DFT results

Calculations on a substitutional Na impurity at the Al site in calcium titanate-type MgAl2O4 (1 out of 12) with r²SCAN yield a length of lattice vector a of 2.796 Å, a b-axis lattice constant of 9.270 Å, a c of 9.439 Å, a doped-site bond distance d_avg, averaged over the 6 nearest neighbours of 2.152 Å and a relative change in mean atomic volume of 2.555 %.
Calculations on the (100) facet of Mo5Ag intermetallic in C2/m (film thickness 7.7 Å) with r²SCAN yield an electron work function of 3.91 eV.